Calculated properties

With HSE, we obtain for Pd3Rh in I4/mmm (on the lattice of RhCu3) a calculated VBM–CBM gap of 0.00 eV.
With r²SCAN, we obtain for Ni5V in Cmmm a cell volume per atom of 10.7 Å³ per atom.
Calculations on O6PbSnTi2 in I4mm with GGA-PBEsol yield an orientationally averaged effective hole mass (harmonic average) of 0.551 m0, an isotropic shear modulus μ (Hill approximation) of 40.16 GPa, an E_VRH of 101.8 GPa, a maximum zone-centre phonon frequency ω_max of the modelled cell of 823.0 cm⁻¹, a PbTiO3–SnTiO3 mixing energy (P4mm endmembers as reference) of -1.183 meV per atom and a ν_VRH of 0.267.
With GGA-PBEsol, we obtain for O6TaVZr in P4_2nm (on the lattice of VRuTaO6) an electronic DOS in a window of about ±0.4 eV centered on the Fermi energy of 0.299 states/eV per atom, a spin polarisation in the vicinity of the Fermi level of 86.02 % and a maximum atom-resolved spin moment of 1.331 Bohr magnetons.